Simulation summary

AlHfNTi2(110) surface (space group Cmcm, #63), 8.9 Å thick layer by DFT (PBEsol) → γ_surf 2.53 J m⁻²
wurtzite-derived orthorhombic N2SnZn(100) surface (space group Pna21, #33), 8.8 Å thick layer by HSE12s → IP 5.62 eV
Pb5SSe7Sn3 (space group Pm, #6) by HISS+SOC (remark: doubtful: the k-points may have missed a band edge, or a crossing of bands) → computed largest Eg near the Fermi energy 0.319 eV, computed HOMO-LUMO gap 0.319 eV
NbCo2Te3 (space group P21/m), neutral Co vacancy (9-fold site), 24-atom cell by r2SCAN+rVV10 → mean outward displacement of first-shell atoms from the defect site -0.047 angstrom, maximum atomic displacement in the host lattice 0.108 angstrom
CdHg5Te6 (space group P3m1, #156), neutral Hg vacancy (V(Hg)) (site 4 of 5), 36-atom simulation cell, with respect to the elemental phases by r2SCAN+SOC (remark: doubtful: it includes the strain energy of another functional's geometry) → defect formation energy 1.48 eV
S2Se2SnTi(110) surface (space group Imm2, #44), 15.3 Å thick layer by r2SCAN meta-GGA → electron affinity 5.59 eV
In9Mg2Sn (space group P4/mmm, #123), substitutional Ca impurity at the Mg site (Ca(Mg)), substitution level 1/4 by DFT (PBEsol) → DOS within ~0.4 eV of EF 0.449 states/eV per atom
Se6SnVZr (space group Cm, #8), freestanding sheet, number of layers: 1 by r2SCAN+D3(BJ) → mean nearest-neighbor separation 2.598 angstrom, out-of-plane distance between the outermost atoms 3.265 angstrom, lattice constant a 3.649 angstrom, unit cell dimension b 19.44 angstrom
O3OsTl(11-20) surface (space group R-3, #148), 8.2 Å thick layer by HISS → computed bandgap 0.31 eV
GeTaY (space group I4/mmm, #139) by HSE06 hybrid DFT → DOS within ~0.4 eV of EF 0.670 states/eV per atom
Sc2Se2Te (space group Immm), (100) surface, 5.9 Å film by HSE06 hybrid DFT → γ_surf 0.95 J m⁻²
Te4Ti (space group P4/mcc, #124) by MACE-MPA-0 (machine-learned potential) → minimum optical phonon frequency ω_min at the Γ point (imaginary modes negative) 56.48 cm⁻¹
AgCuSc2Sr2Te6 (space group Amm2, #38) by PET-OMAD-S (machine-learned potential) → V/N 27.3 Å³/atom
Cu3Pt (space group R-3m, #166), substitutional Zn impurity at the Cu site (Zn(Cu)) (site 2 of 4), dopant: Zn, 16.7% by r2SCAN meta-GGA → DOS within ~0.4 eV of EF 0.339 states/eV per atom
AuCuIn(001) surface (space group I4/mmm, #139), 20.4 Å thick layer by vdW-DF-cx (remark: doubtful) → DOS within ~0.2 eV of EF 0.331 states/eV per atom
Sb4Sc5Te(001) surface (space group I4/m, #87), 5.8 Å thick layer by r2SCAN meta-GGA → γ_surf 0.53 J m⁻²